First-principles data

- Lu4Au3Li (space group P4/mmm, no. 123): r²SCAN bulk modulus 68 GPa
- NaAlSe2 (space group R-3m, no. 166): PET-OMat-S (machine-learned potential) bulk modulus 46 GPa
- RbH2SI (space group Pmma, no. 51): GGA-PBEsol bulk modulus 8 GPa
- Ba2SrO3 (space group Immm, no. 71): GGA-PBEsol bulk modulus 81 GPa
- tantalum diarsenide (space group P4/nmm, no. 129): GGA-PBEsol bulk modulus 150 GPa
- NbCu5 (space group Cmmm): MACE-MPA-0 (machine-learned potential) bulk modulus 157 GPa
- BaCa2P2 (space group P-3m1, no. 164): GGA-PBEsol bulk modulus 43 GPa
- Hf2CuPd (space group Fm-3m, no. 225): r²SCAN bulk modulus 150 GPa
- TaTi3C2N2 (space group I4/mmm): PET-OMAD-S (machine-learned potential) bulk modulus 255 GPa
- Ti3C2N (space group I4/mmm, no. 139): PET-OMAD-S (machine-learned potential) bulk modulus 261 GPa
- Ti3Mo4 (space group R3m, no. 160): MACE-MPA-0 (machine-learned potential) bulk modulus 184 GPa
- NiPd5 (space group Cmmm, no. 65): GGA-PBEsol bulk modulus 204 GPa
- Y2Ag2TeSe3 (space group Cm): PET-MAD-S 1.6 (machine-learned potential) bulk modulus 51 GPa
- RbCdYBr3Cl3 (space group P1, no. 1): PET-MAD-S 1.6 (machine-learned potential) bulk modulus 13 GPa
- YSc2Au3 (space group P4/mmm): PET-OMat-S (machine-learned potential) bulk modulus 94 GPa
- TiZn2Sb (space group I-4m2): GGA-PBEsol bulk modulus 104 GPa
- AlB2P2As (space group I-4m2): GGA-PBEsol bulk modulus 124 GPa
- ordered Sr0.5Ca0.5O (space group P4/nmm, no. 129), SL with (m, n) = (2, 2): PET-MAD-S 1.6 (machine-learned potential) bulk modulus 93 GPa
- ZrTiPdIn (space group P4mm, no. 99): MACE-MPA-0 (machine-learned potential) bulk modulus 106 GPa
- ordered Cd0.5Hg0.5BiAs (space group Pm, no. 6): PET-OMat-S (machine-learned potential) bulk modulus 32 GPa
- zinc blende cadmium telluride, 3 GPa: GGA-PBEsol bulk modulus 56 GPa [experiment: CdTe (zincblende, F-43m) at ambient pressure: bulk modulus = 42 GPa]
- Sc5Co4Fe (space group P4/mmm, no. 123): PET-OMat-S (machine-learned potential) bulk modulus 114 GPa
- Sc6Ga2N (space group Fm-3m): GGA-PBEsol bulk modulus 86 GPa
- AgZn2AlO4 (space group I-42m, no. 121): GGA-PBEsol bulk modulus 140 GPa
- TaMo2S5Se (space group P3m1, no. 156): rVV10 bulk modulus 56 GPa
- ordered W1.5Mo1.5Al (space group R32, no. 155): GGA-PBEsol bulk modulus 254 GPa
- RbMgBi (space group P4/nmm, no. 129): GGA-PBEsol bulk modulus 20 GPa
- Hg2MgSeTe2 (space group Cm): PET-OMat-S (machine-learned potential) bulk modulus 36 GPa
- ordered In0.5Al0.5P0.5Sb0.5 (space group P2221, no. 17): DFT-LDA bulk modulus 64 GPa
- WNb5 (space group C2/m, no. 12): GGA-PBEsol bulk modulus 200 GPa
- Al8In (space group I4/mmm, no. 139): PET-OMat-S (machine-learned potential) bulk modulus 64 GPa
- ZnIn2SnP4 (space group I-42m, no. 121): PET-OMat-S (machine-learned potential) bulk modulus 61 GPa